DFT results

Task: estimate the PBEsol result for Cr-site vanadium in CrN2W (Cm) (sublattice concentration 1/8).
Answer: substitution energy E_sub -1.2 eV

Task: estimate the HSE06 result for the (10-10) face of Hg2U (P6/mmm) (8.8 Å thick film).
Answer: magnetization M 1.2 μ_B/atom

Q: What does r2SCAN give for AgAuCuPd (P4mm)?
A: The a is 2.897 Å, the c-axis length is 7.294 Å, the crystallographic density Dx is 12.88 g/cm³, the mean nearest-neighbour (NN) spacing is 2.664 Å and the smallest interatomic separation is 2.584 Å.

Q: What does mBEEF give for Fe substituting for V in VPd3 (Pm-3m) (1 in 8)?
A: The mean density of states in a window of roughly ±0.4 eV centred on EF is 0.953 states/eV per atom, the spin polarization near the Fermi level is 49.78 % and the maximum spin magnetic moment on a single atom is 3.571 μB.

Q: What does PBEsol give for the (100) face of GaGeLaPd2 (P4/nmm) (6.5 Å thick film)?
A: The work function Φ is 3.8 eV.

Task: estimate the LDA result for the (110) surface of Co4NiAl5 (P4/mmm) (4.0 Å film).
Answer: mean density of states in a window of roughly ±0.2 eV centred on EF 1.187 states/eV per atom

Q: What does r2SCAN give for AgAlLaY (P4mm)?
A: The formation enthalpy is -0.4 eV per atom.

Task: estimate the PBEsol result for the (10-10) face of Fe3Ta2V (P63/mmc) (4.2 Å thick film).
Answer: work function Φ 4.4 eV

Task: estimate the AM05 result for FeCuTi4Si4 (Cm) (remark: doubtful: it includes the strain energy of another functional's geometry).
Answer: formation enthalpy -0.7 eV per atom

Task: estimate the HSEsol result for the (101) face of NbSi2Zr2 (P4/mbm) (11.4 Å thick film).
Answer: calculated band-gap energy 0.0 eV

Task: estimate the r2SCAN result for PdSiTi (P-62m).
Answer: volume per atom 15 Å³ per atom

Q: What does LDA give for the (10-10) surface of MgYAl (P-62m) (12.6 Å film)?
A: The work function Φ is 3.4 eV.

Task: estimate the HSE06 result for the (001) face of Ag2O3S (P21/c) (4.7 Å thick film).
Answer: surface energy σ 0.2 J m⁻²

Task: estimate the r²SCAN+SOC result for the (11-20) face of Au2CaMg (R-3m) (4.7 Å thick film).
Answer: mean density of states in a window of roughly ±0.2 eV centred on EF 0.455 states/eV per atom

Q: What does HSE06 give for Ge-site Al in GePdSe3 (C2/m) (sublattice concentration 1/6)?
A: The calculated largest eigenvalue gap in the neighborhood of the Fermi level is 1.459 eV and the calculated gap between the highest occupied and lowest unoccupied levels is 0.000 eV.

Q: What does HSE06 give for Ag2HgSiOTe2Se (Cm)?
A: The average nearest-neighbor distance around Te (CN = 4) is 2.727 Å and the average nearest-neighbor distance around Se (CN = 4) is 2.598 Å.

Q: What does PET-OMAD-S (machine-learned potential) give for CsI6NbRb (F-43m)?
A: The polycrystalline shear modulus in the Voigt-Reuss-Hill approximation is 6.95 GPa, the Hill-averaged Young's modulus is 17.77 GPa, the frequency of the highest optical mode at Γ in the computed cell is 183.6 cm-1, the Poisson's ratio (Voigt–Reuss–Hill average) is 0.277, the speed of sound (longitudinal, polycrystalline) is 2.126 km/s and the S-wave velocity of the polycrystalline material is 1.180 km/s.

Task: estimate the PBEsol result for Co7Si (Fm-3m).
Answer: mean density of states in a window of roughly ±0.4 eV centred on EF 1.376 states/eV per atom, spin polarization near the Fermi level -39.65 % and maximum spin magnetic moment on a single atom 1.524 μB

Q: What does BEEF-vdW give for Ca6SnZn5 (Immm)?
A: The mean density of states in a window of roughly ±0.4 eV centred on EF is 0.589 states/eV per atom.

Task: estimate the r²SCAN+SOC result for AsHf6Sb2 (P-62m) (remark: doubtful: it includes the strain energy of another functional's geometry).
Answer: formation enthalpy -0.6 eV per atom

Q: What does SevenNet-0 (machine-learned potential) give for FeOsP2 (Pmc21) (remark: doubtful: it relaxed to a cell whose proportions differ from the given one's by over 8%)?
A: The bulk elastic modulus is 217 GPa.

Q: What does N12 give for B-site Ga in primitive tetragonal B4Rh4Y (sublattice concentration 1/16) (remark: doubtful: it includes the strain energy of another functional's geometry)?
A: The substitution energy E_sub is 0.3 eV.

Q: What does HSE03 give for Au5MnZn2 (Pbam)?
A: The mean density of states in a window of roughly ±0.4 eV centred on EF is 0.270 states/eV per atom, the spin polarization near the Fermi level is -9.66 % and the maximum spin magnetic moment on a single atom is 4.447 μB.

Task: estimate the OFR2 result for the (11-20) face of HfPo (P63/mmc) (9.3 Å thick film) (remark: doubtful: it includes the strain energy of another functional's geometry).
Answer: surface energy σ 0.7 J m⁻²

Task: estimate the SCAN+rVV10 result for the (100) face of InSc2Zr (I-4m2) (8.7 Å thick film).
Answer: mean density of states in a window of roughly ±0.2 eV centred on EF 1.351 states/eV per atom

Q: What does rVV10 give for the (110) face of Al2Ru3Ta (P4/mmm) (8.7 Å thick film) (remark: doubtful)?
A: The mean density of states in a window of roughly ±0.2 eV centred on EF is 0.750 states/eV per atom.

Q: What does optB88-vdW give for Mg-site Li in Ga3MgPt (I4mm) (doped with 20% lithium)?
A: The mean density of states in a window of roughly ±0.4 eV centred on EF is 0.368 states/eV per atom.

Task: estimate the r2SCAN result for the (001) face of pyrite-type O2Pb (Pa-3) (5.4 Å thick film).
Answer: calculated smallest valence-to-conduction band gap at the same k-point 0.965 eV

Task: estimate the r²SCAN+SOC result for Ge-site As in Ge3Hf3Zr2 (P63/mcm) (sublattice concentration 1/12).
Answer: mean density of states in a window of roughly ±0.4 eV centred on EF 0.495 states/eV per atom

Task: estimate the LDA result for Hf-site Ru in HfNi2Si2 (I4/mmm) (sublattice concentration 1/5).
Answer: mean density of states in a window of roughly ±0.4 eV centred on EF 0.523 states/eV per atom

Q: What does SCAN+rVV10 give for Ga2Ni3Sc (P63/mmc) (remark: doubtful: it includes the strain energy of another functional's geometry)?
A: The formation enthalpy is -0.6 eV per atom.

Q: What does HSE06 give for Si-site As (site 2 of 3) in GeSi6 (I41/amd) (doped with 1.67% arsenic)?
A: The calculated largest eigenvalue gap in the neighborhood of the Fermi level is 0.954 eV and the calculated gap between the highest occupied and lowest unoccupied levels is 0.000 eV.